When TiSi2-type titanium digermanide(001) surface (8.8 Å thick) is calculated with GGA-PBE, the surface energy per unit area is 1.52 J/m².

We ran GGA-PBE on monoclinic HZO in No. 4 and found that its volume per atom is 11.9 Å³/atom.

When Ga-site Si (Si_Ga) in tetragonal GaBAs₂ in No. 115 (25% Si-doped) is calculated with GGA-PBE, the cell length a is 3.704 Å, the c is 5.387 Å, the avg. dopant–NN distance (4 neighbors) is 2.409 Å and the volumetric strain based on volume per atom is -0.649 %.

When trigonal MgCd₂Zn₃O₆ in No. 156 is calculated with GGA-PBE, the formation enthalpy is -1.46 eV per atom.

We ran r²SCAN on SnAl2O4 in Ama2 (remark: doubtful) and found that its electron band mass is 0.87 mₑ.

We ran DFT-LDA on orthorhombic InSn₄ in No. 68 and found that its density of states within about 0.4 eV of the Fermi energy is 0.534 states/eV per atom.

When β-manganese dioxide(100) surface (6.7 Å thick) is calculated with GGA-PBEsol (remark: not the ground state), the net magnetic moment μ is 1.00 Bohr magnetons per atom.

When diamond cubic tin is calculated with GGA-PBEsol, the density of states within about 0.2 eV of the Fermi energy is 0.064 states/eV per atom.

We ran HSE06@PBE on a 2D sheet of tetragonal Si₂CO₂ in No. 119 (1-layer) and found that its theoretical bandgap is 3.95 eV.

When a neutral vacancy on the Ge sublattice (V_Ge) (next to 1 Ge and 3 Sn) in trigonal Sn₂SiGe₃ in No. 156 (24-atom supercell) is calculated with GGA-PBEsol, the average outward displacement of the defect's nearest neighbors is -0.357 Å and the largest displacement of a host atom is 0.376 Å.

When hexagonal Ta₄Cr₃WN₈ in No. 187 is calculated with MS2 (remark: doubtful: it includes the strain energy of another functional's geometry), the formation enthalpy is -0.73 eV per atom.

When B1 zinc oxide is calculated with GGA-PBEsol, the cell length a is 4.274 Å, the ρ_calc is 6.923 g/cc, the mean NN distance is 2.137 Å and the shortest interatomic distance is 2.137 Å. Measurements on it find a = 4.28 Å (rock-salt (NaCl), metastable, retained after pressure release, energy-dispersive X-ray diffraction) and a density of 6.91 g/cm³ (rock salt).

We ran WC on Al4As3P in P-43m (remark: doubtful: it includes the strain energy of another functional's geometry) and found that its formation energy referenced to the F4̄3m phases of AlP and AlAs is 4.742 meV per atom.

When the (010) surface of GeSi2C2Sn in Cm (3.4 Å film) is calculated with GGA-PBE, the ionisation energy is 4.89 eV.

We ran r²SCAN on Pb substituting for Sb (site 1 of 2) in a sheet of Bi2Sb2S3Te3 (1 in 4) (remark: doubtful: it includes the strain energy of another functional's geometry) and found that its substitutional energy is -0.04 eV.

When orthorhombic TaNbN₂ in No. 25 is calculated with GGA-PBEsol, the density of states within about 0.4 eV of the Fermi energy is 0.093 states/eV per atom, the modulus of rigidity (Hill average) is 243.1 GPa, the E_VRH is 592.6 GPa and the Hill-averaged Poisson ratio is 0.219.

We ran PBE+D3(BJ) on I-site Te (Te_I) in tetragonal CdHgBr₂I₂ in No. 115 (substituted fraction x = 1/8) and found that its net μ_spin per cell is 1.001 Bohr magnetons and its largest local spin magnetic moment μ_spin is 0.426 Bohr magnetons.

We ran MACE-MPA-0 (machine-learned potential) on neutral antisite Cs on the I sublattice (Cs_I) in cubic cesium iodide in No. 225 (32-atom supercell, Cs-rich conditions) and found that its E_form is 0.83 eV.

When the (10-10) surface of FeBC in P63mc (7.1 Å film) is calculated with GGA-PBE, the surface energy per unit area is 2.00 J/m².

We ran GGA-PBEsol on Al-site Ge (Ge_Al) (site 5 of 6) in monoclinic Al₆As₄PSb in No. 8 (substituted fraction x = 1/12) (remark: doubtful: it includes the strain energy of another functional's geometry) and found that its substitutional energy is 1.29 eV.

When LuScSi2O7 in C2 is calculated with GGA-PBEsol, the formation enthalpy is -3.29 eV per atom.

When a neutral native P interstitial (Pᵢ) in trigonal Al₃P₂As in No. 156 (-1.2% biaxial strain in the (0001) plane (cubic {111}), 24-atom supercell) is calculated with GGA-PBE, the theoretical HOMO-LUMO gap is 0.000 eV.

We ran GGA-PBE on Co-site Ni (Ni_Co) (site 8 of 8) in trigonal Co₄Cu₃ in No. 156 (12.5% Ni-doped) and found that its density of states within about 0.4 eV of the Fermi energy is 0.773 states/eV per atom, its spin polarization near the Fermi level is -51.14 %, its net μ_spin per cell is 11.32 Bohr magnetons and its largest local spin magnetic moment μ_spin is 1.598 Bohr magnetons.

We ran optB86b-vdW on rhombohedral Pb₅S₄Te(112̄0) surface in No. 166 (4.3 Å thick) and found that its ionisation energy is 4.96 eV.